At the optB88-vdW//rev-vdW-DF2 level, N2H4(ads) → 2 NH2(ads) on Rh(111) with 11.9 preadsorbed F atoms per nm² (surface cell area 1.01 nm²) (remark: the same calculation in rev-vdW-DF2 missed its lab check on clean surfaces' barriers) shows an activation barrier from the adsorbed reactant of 2.18 eV and an energy of the transition state less that on the clean surface, both relative to the gas of 0.12 eV.

At the rev-vdW-DF2 level, the cleavage of CH3CH2I* into C2H5* and I* on the (0001) face of ruthenium predosed with 1.9 chd per square nanometre (1.59 nm² cell, chd: 1,3-cyclohexadiene) (remark: this method missed its lab check on clean surfaces' barriers; further bonds break past the saddle) shows an activation barrier from the adsorbed reactant of 0.16 eV and a reverse activation barrier from the separately adsorbed products of 1.66 eV.

According to rev-vdW-DF2, the reaction Ir(cod)(Cp)* → Ir(cod)* + (Cp)* on Ir(211) precovered with 7.7 O per nm² (1.82 nm² cell, cod: 1,5-cyclooctadiene) (remark: this method missed its lab check on clean surfaces' barriers; DFT didn't follow the whole path) has an activation barrier from the adsorbed reactant of 0.96 eV.

At the r2SCAN+rVV10//rev-vdW-DF2 level, Mo((CH3)3CN)2(N(CH3)2)2* → Mo(CH3C(CH2)(CH3)N)((CH3)3CN)(N(CH3)2)2* + H* on Mo(110) with 5.7 CH3/nm² preadsorbed (surface cell area 1.75 nm²) (remark: the same calculation in rev-vdW-DF2 missed its lab check on clean surfaces' barriers; getting through the layer probably has a higher barrier) shows an activation barrier from the adsorbed reactant of 0.66 eV and an energy of the transition state relative to the gas-phase reactant of -0.33 eV.

At the RPBE//rev-vdW-DF2 level, the reaction Cu(dmap)2* → Cu(CH3N(CH3)CH2CH(CH2)O)(dmap)* + H* on Al-terminated θ-CuAl2(001) (dmap: 1-dimethylamino-2-propoxide) (remark: a bond is so stretched that an adsorbate may be little more than its pieces) shows an activation barrier from the adsorbed reactant of 1.78 eV.

At the rev-vdW-DF2 level, the reaction Al(CH2CHCH2)Cl2* → AlCl2* + CH2CHCH2* on Al-terminated NiAl(100) (remark: this method missed its lab check) shows an activation barrier from the adsorbed reactant of 0.15 eV and an energy of the transition state relative to the gas-phase reactant of -3.15 eV.

At the rev-vdW-DF2 level, the reaction Mo(N(CH3)2)2* → Mo(CH3NCH2)(N(CH3)2)* + H* on Si-terminated Mo5Si3(110) (remark: this method missed its lab check) shows an activation barrier from the adsorbed reactant of 0.58 eV.

According to optB88-vdW//rev-vdW-DF2, the elementary step Si3H8* → SiH3SiH2* + SiH3* on Ru/Si-terminated RuSi(110) in the CsCl structure, precovered with 14.4 Si nm⁻² (surface cell area 0.97 nm²) (remark: the same calculation in rev-vdW-DF2 missed its lab check on clean surfaces' barriers) has an activation barrier from the adsorbed reactant of 1.20 eV and an energy of the transition state relative to the gas-phase reactant of 0.56 eV.

At the rev-vdW-DF2 level, the reaction SiH3CH3* → SiH2CH3* + H* on Ni/Si-terminated NiSi(010) (axes b < a < c) (remark: this method missed its lab check; the barrier may be too low, as DFT didn't follow the whole path) shows an activation barrier from the adsorbed reactant of 0.13 eV and an energy of the transition state relative to the gas-phase reactant of -0.76 eV.

At the rev-vdW-DF2 level, SiHF3* → SiHF2* + F* on Si/Ti-terminated Ti5Si3(0001) (remark: this method missed its lab check; the program warned about an electronic state; the barrier may be too low, as DFT didn't follow the whole path; it probably has a faster way to split) shows an activation barrier from the adsorbed reactant of 0.21 eV and an energy of the transition state relative to the gas-phase reactant of -1.68 eV.

According to rev-vdW-DF2, the reaction Si2H6* → SiH3SiH2* + H* on Si-terminated tetragonal MoSi2(112) precovered with 3.6 (Cp) per nm² (surface cell area 1.65 nm²) (remark: this method missed its lab check on clean surfaces' barriers; the layer rearranges into a higher form than its reference, and a lower one may exist; the search may have missed a lower arrangement of the layer) has an activation barrier from the adsorbed reactant of 1.14 eV, a reverse activation barrier from the separately adsorbed products of 1.04 eV and an energy of the transition state relative to the gas-phase reactant of 0.81 eV.

According to optB88-vdW//rev-vdW-DF2, Al–F bond scission in AlF* to give Al* and F* on Al-terminated Ni2Al3(10-11) (remark: the same calculation in rev-vdW-DF2 missed its lab check) has an activation barrier from the adsorbed reactant of 0.59 eV and an energy of the transition state relative to the gas-phase reactant of -1.40 eV.

According to r2SCAN+rVV10//rev-vdW-DF2, the reaction CH2CHCH2O* → CH2CHCH2* + O* on Ni(111) (remark: the same calculation in rev-vdW-DF2 missed its lab check) has an activation barrier from the adsorbed reactant of 0.66 eV.

At the optB88-vdW//rev-vdW-DF2 level, the splitting of surface-bound AlCl3 into surface-bound AlCl2 and Cl on the Al/Co-terminated (110) face of CoAl already carrying 3.3 CH2CHCH2 adsorbates per square nanometer (surface cell area 0.91 nm²) (remark: the same calculation in rev-vdW-DF2 missed its lab check on clean surfaces' barriers; the barrier may be too high, as the path starts above the reactants' lowest state; the saddle has no imaginary mode on a rigid slab; the layer rearranges into a higher form than its reference, and a lower one may exist) shows an activation barrier from the adsorbed reactant of 0.70 eV and an energy of the transition state relative to the gas-phase reactant of -1.60 eV.

At the RPBE//rev-vdW-DF2 level, the reaction Co(CH2CHCH2)(CO)3* → Co(CO)3* + CH2CHCH2* on Co/Si-terminated CoSi2(110) (remark: an adsorbed state has a lower form, perhaps behind a barrier; the path may rise further; only an estimate, as no saddle converged; further bonds break past the saddle; the reactant is unbound in this method, so this means little) shows an activation barrier from the adsorbed reactant of 0.00 eV.

According to r2SCAN+rVV10//rev-vdW-DF2, Al(CH3)ClI* → Al(CH3)I* + Cl* on Al/Cu-terminated η2-CuAl(001) (axes b < c < a) (remark: the same calculation in rev-vdW-DF2 missed its lab check) has an activation barrier from the adsorbed reactant of 0.51 eV and an energy of the transition state relative to the gas-phase reactant of -1.80 eV.